DFT results

Compound  Symmetry  Theory  Result
AuPdRbCl₆  Cm  r²SCAN+rVV10  3p orbital population per Cl atom (occupied states) 5.4; mean energy of the filled chlorine 3p states measured from the valence band edge -2.74 eV
Al<sub>4</sub>NiCoY<sub>2</sub>  Amm2, No. 38  r²SCAN  bare conduction-electron plasma energy E<sub>p</sub> 3.67 eV; minimum unscreened ħω_p over polarizations 2.93 eV; lowest plasmon excitation energy 14.86 eV; opaque-surface solar absorptance α<sub>sol</sub> 45 %; daylight transmittance of a 10 nm film 25 %; energy width ΔE of the hyperbolic window 0.00 eV
SnZnMg<sub>6</sub>  P4/mmm, No. 123  r²SCAN  formation enthalpy -0.1 eV per atom
Mn4Co8Ge3Si  R-3m  r²SCAN+SOC  MCA constant 0.0053 MJ/m³; anisotropy energy E<sub>ani</sub> 0.0005 meV per magnetic atom; magnetocrystalline anisotropy field μ₀H_A 0.010 T; magnetic hardness parameter κ 0.06; upper bound on (BH)_max 11 kJ/m³; net spin magnetization 1.29 T